Calculated properties

OH-terminated amorphous SiO2 (4.1 OH nm⁻²), dichlorobis(cyclopentadienyl)hafnium adsorbed on a full inhibitor layer of acetic acid (bound by AcOH + OH* → C2H3O2* + H2O; 3.4 per nm²), 1.45 nm² cell by transition-state theory on ωB97M-V//r2SCAN+rVV10 (remark: not checked against measurements; one patch of a glass that a learned potential made; the slab has a lower form; with estimated vibrations) -> Arrhenius activation energy of molecular desorption (250 °C) 0.94 eV, log10 of the rate constant of molecular desorption in s⁻¹ (150 °C) 6.4, log10 of the rate constant of molecular desorption in s⁻¹ (250 °C) 8.6, log10 of the rate constant of molecular desorption in s⁻¹ (350 °C) 10.0